Computed values

MgCd2ZnS4 [P3m1, No. 156] / DFT (PBEsol) / hole mass (harmonic mean over directions): 0.442 m_e
rock salt PbSe / DFT (PBEsol) / hole mass (harmonic mean over directions): 0.123 m_e [experimental value: hole mass 0.34 m_e (halite)]
HfZrO4 [P2_12_12, No. 18] / DFT (PBEsol) / hole mass (harmonic mean over directions): 2.386 m_e
WMoO6 [Pmn2_1, No. 31] / rev-vdW-DF2 / hole mass (harmonic mean over directions): 1.850 m_e
Cd4Mg3ZnTe8 [I-4m2, No. 119], at 1 GPa / DFT (PBEsol) / hole mass (harmonic mean over directions): 0.242 m_e
Ta3VO10 [Amm2, No. 38], biaxial ε∥ = -0.8%, (001) plane / r2SCAN meta-GGA (remark: doubtful) / hole mass (harmonic mean over directions): 2.597 m_e
Mg2Cd4Se3Te3 [P3m1, No. 156] / DFT (PBE) / hole mass (harmonic mean over directions): 0.268 m_e
AlBN2 [Cm, No. 8], biaxial ε∥ = +1%, (001) plane / PW91 (remark: doubtful) / hole mass (harmonic mean over directions): 0.984 m_e
Zn2TiSnO6 [R3] / mBJ (remark: doubtful) / hole mass (harmonic mean over directions): 1.601 m_e
MgCd4Te5 [I-4m2] / DFT (PBE) / hole mass (harmonic mean over directions): 0.222 m_e
Y2Sc3InN6 [P3m1], on the lattice of Y2Sc3GaN6 / DFT (PBEsol) / hole mass (harmonic mean over directions): 0.396 m_e
Zn2STe [P3m1, No. 156], shear strain of +2.25% between the [1-100] and [11-20] directions / DFT (PBE) / hole mass (harmonic mean over directions): 0.220 m_e / energy relative to the unstrained cell: 0.997 meV/atom / shear stress: 0.578 GPa
YAlN2 [R-3m, No. 166], cell parameters taken from YScN2 / WC / hole mass (harmonic mean over directions): 0.416 m_e
MgInSe2I [P2/m, No. 10] / DFT (PBEsol) / hole mass (harmonic mean over directions): 0.435 m_e
Al6Sb5Bi [P-4m2, No. 115] / optB88-vdW / hole mass (harmonic mean over directions): 0.142 m_e
AlSc2Ga3N6 [P3m1, No. 156] / DFT (PBE) / hole mass (harmonic mean over directions): 0.692 m_e
Mg3CdZn4O8 [Pm, No. 6], +2% [001] uniaxial strain, lateral dimensions fixed / PBE+D4 / hole mass (harmonic mean over directions): 0.665 m_e
Al4Se3S [P3m1, No. 156] / DFT-LDA / hole mass (harmonic mean over directions): 0.404 m_e / shear modulus (Hill average): 19.13 GPa / Young's modulus (Hill average): 48.23 GPa / elastic constant C11: 100.2 GPa / elastic constant C12: 27.15 GPa
TiOF2 [P4/mmm, No. 123], at 1.5 GPa / DFT (PBEsol) / hole mass (harmonic mean over directions): 0.522 m_e
In3AlP3As [P3m1, No. 156], -0.75% strain applied along the [0001] axis / DFT (PBEsol) / hole mass (harmonic mean over directions): 0.164 m_e / energy relative to the unstrained cell: 0.524 meV/atom / uniaxial stress, positive in tension: -0.891 GPa
In3GaO6 [R3], -2.4% biaxial strain in the (0001) plane / DFT (PBEsol) (remark: doubtful) / hole mass (harmonic mean over directions): 2.359 m_e
HfVO4 [P-4m2] / LDA+U (remark: doubtful) / hole mass (harmonic mean over directions): 2.153 m_e
MgHg3Ti2Se8 [C2] / DFT (PBE) / hole mass (harmonic mean over directions): 1.140 m_e
PbSnF2I2 [P4mm, No. 99] / r2SCAN meta-GGA / hole mass (harmonic mean over directions): 1.240 m_e
Pb2ZrSnO6 [Amm2, No. 38], biaxial ε∥ = -2%, (100) plane / r2SCAN meta-GGA (remark: doubtful) / hole mass (harmonic mean over directions): 0.690 m_e / energy relative to the unstrained cell: 11.14 meV/atom
Ca2SbTaO6 [I4/m, No. 87] / RPBE / hole mass (harmonic mean over directions): 0.383 m_e
BaSrZr2O6 [P4/mmm, No. 123], at 12 GPa / DFT-LDA (remark: doubtful) / hole mass (harmonic mean over directions): 1.127 m_e
ZnSiN2 [R3m, No. 160] / PBE+D4 / hole mass (harmonic mean over directions): 0.648 m_e / shear modulus (Hill average): 91.28 GPa / Young's modulus (Hill average): 234.0 GPa / elastic constant C11: 322.8 GPa / elastic constant C12: 114.8 GPa
KLaSn2O6 [P4/mmm, No. 123] / DFT (PBEsol) (remark: doubtful) / hole mass (harmonic mean over directions): 2.031 m_e
LaAlO3 [Imma, No. 74] / DFT (PBEsol) (remark: doubtful) / hole mass (harmonic mean over directions): 1.528 m_e
CsKMgSe2 [P-4m2, No. 115], at 3 GPa / GLLB-SC (remark: doubtful) / hole mass (harmonic mean over directions): 1.426 m_e
In2GaAlP4 [R3m] / DFT (PBEsol) / hole mass (harmonic mean over directions): 0.215 m_e